RhCu7 in Fm-3m by DFT-r2SCAN → density of states N(E) averaged over approximately E_F ± 0.4 eV 0.466 states/eV per atom
WMo2Cr (110) surface in P4/mmm, #123, 8.7 Å film by DFT-r2SCAN → electron work function 4.7 eV